First-principles data

Crystal  Space group  Case  Functional  Remark  Result
AlB3As4  P-43m  -4.5% biaxial strain in the (001) plane, other dimensions held  rSCAN  doubtful: it includes the strain energy of another functional's geometry  strain-induced change in total energy 69.81 meV atom⁻¹
monoclinic In$_{2}$GeSiO$_{7}$  Cm, #8  +3% (001) biaxial strain, out-of-plane dimension fixed  r2SCAN  doubtful  hole conductivity effective mass (directional harmonic mean) 1.771 m_e
tetragonal Zr$_{2}$LaKO$_{6}$  P4/mmm, #123  at p = 2.5 GPa  PBEsol  -  length of lattice vector a 4.072 angstrom; lattice parameter c 8.274 angstrom; theoretical density 5.526 g/cc; average nearest-neighbor distance ⟨d$_{NN}$⟩ 2.206 angstrom; shortest center-to-vertex distance in the Zr coordination polyhedron 2.051 angstrom; longest Zr bond length in the first coordination shell 2.085 angstrom
tetragonal Ca$_{3}$Ba$_{2}$As$_{2}$O$_{2}$  I4/mmm, #139  -  PET-OMat-S (machine-learned potential)  -  incompressibility 43 GPa